DFT results

trigonal CHfNZr (P3m1), neutral Zr-on-Hf antisite (site 1 of 3), 36-atom cell
functional: DFT-PBEsol
N(E) within ~0.4 eV of EF: 0.232 states/eV per atom

MnIrPtGa (I-4m2), Au substituting for Ir, 1 in 8
functional: DFT-r2SCAN
N(E) within ~0.4 eV of EF: 0.264 states/eV per atom
net spin magnetic moment per cell: 0.000 μB
highest spin magnetic moment among all atomic sites: 4.018 μB

monoclinic CaHfP4Y2 (P2/m), neutral Ca vacancy, 32-atom cell
functional: r2SCAN+SOC
N(E) within ~0.4 eV of EF: 0.272 states/eV per atom

Ru7Rh5 (P-6m2), Ag substituting for Rh (next to 12 Rh), 20% Ag
functional: r2SCAN-L
N(E) within ~0.4 eV of EF: 1.042 states/eV per atom